Calculated properties

Sc8MgIr2 (C2/m, no. 12) was studied in DFT-r2SCAN, where its quadrupole coupling size (Ir) equals 616 MHz and its highest NQR line (Ir) equals 308 MHz. The 197Au Mössbauer spectrum of BaBiAuTe3 (P21/m) was studied in r2SCAN+rVV10, where its quadrupole splitting (Au) equals 0.77 mm/s, its field gradient Vzz (Au) equals 6.62 ×10²¹ V/m² and its field gradient's asymmetry (Au) equals 0.79. ilmenite-type MnSnO3 was studied in r2SCAN + SOC, where its magnetic anisotropy constant equals -0.0021 MJ/m³ and its magnetic anisotropy energy equals -0.0008 meV per magnetic atom. Fe3(AsO4)2(O2)4 (P-1, no. 2) was studied in r2SCAN+U shifted to the HSE06 gap, where its refractive index at 589 nm (at 24° from b) equals 1.77, its refractive index at 589 nm (at 31° from a) equals 2.05 and its refractive index at 589 nm (at 46° from c) equals 2.08. Within r2SCAN+rVV10 shifted to the HSE06 gap, C38H20N4O2 (P-1, no. 2) is found to have a direct absorption at 589 nm of 38 per μm. Within DFT-r2SCAN, Ba2IrPdIn4 (Amm2, no. 38) is found to have a field gradient Vzz (Ir) of 22.5 ×10²¹ V/m², a field gradient's asymmetry (Ir) of 0.18, a quadrupole coupling size (Ir) of 444 MHz and a highest NQR line (Ir) of 223 MHz. amorphous W78Mo16La6 was studied in DFT-r2SCAN (remark: a learned potential made the glass; the density missed its lab check), where its mean coordination by solid-angle shells equals 12.703 and its mean bond length by solid-angle shells equals 2.937 Å. The 197Au Mössbauer spectrum of AgAuSn2Se4 (Fmm2) was studied in r2SCAN+rVV10, where its quadrupole splitting (Au) equals -1.82 mm/s, its field gradient Vzz (Au) equals -15.8 ×10²¹ V/m² and its field gradient's asymmetry (Au) equals 0.75. Within r2SCAN+U, Ba3NiOs2O9 (P-3m1, no. 164) is found to have a field gradient Vzz (Ni) of 0.00 ×10²¹ V/m², a field gradient Vzz (Os) of -0.96 ×10²¹ V/m², a field gradient's asymmetry (Os) of 0.00, a quadrupole coupling size (Os) of 20.0 MHz and a highest NQR line (Os) of 9.98 MHz. Si vacancy in 27R-SiC (R3m) (site 3a at 0 0 0.44) was studied in r2SCAN with HSE06 band edges, where its unpaired electrons (charge 0) equals 2. RbFe2AuBr8 (P-1, no. 2) was studied in r2SCAN+U+rVV10, where its sizes of spin moments (with spin-orbit coupling, Fe) equals 3.84 μB. An Al monovacancy next to the H interstitial in rhombohedral perovskite LaAlO3 was studied in DFT-r2SCAN (remark: the host may rearrange around v_Al–H_i(0); a level of v_Al–H_i may be missing), where its metastable transition level above valence band (0/-1) equals 0.13 eV. Within DFT-r2SCAN, Ir-193 Mossbauer data on Ir2HfAl (P4/mmm, no. 123) is found to have a quadrupole splitting (Ir) of -0.65 mm/s, a field gradient Vzz (Ir) of -4.23 ×10²¹ V/m² and a field gradient's asymmetry (Ir) of 0.00. ScCo2Ni4 (I4/mmm, no. 139) was studied in r2SCAN + SOC, where its orbital moments (spins along c, Sc) equals -0.008 μB and its orbital moments (spins along a, Sc) equals -0.009 μB. Within DFT-r2SCAN, Ir-193 Mossbauer data on IrPt4Cu3 (I4/mmm, no. 139) is found to have a quadrupole splitting (Ir) of -0.31 mm/s, a field gradient Vzz (Ir) of -2.01 ×10²¹ V/m² and a field gradient's asymmetry (Ir) of 0.00. CaPd8Pt4 (I4/mmm) was studied in DFT-r2SCAN, where its field gradient Vzz (Pt) equals 2.50 ×10²¹ V/m² and its field gradient's asymmetry (Pt) equals 0.13.